Simulation summary

| Formula | Space group | Functional | Remark | Energy of mixing from Cu2CdGeSe4 and Cu2CdGeS4 in the I-4 structure [meV/atom] |
|---|---|---|---|---|
| CdCu₂GeSeS₃ | #1 | hybrid DFT (HSE06) | doubtful: it includes the strain energy of another functional's geometry | 4.115 |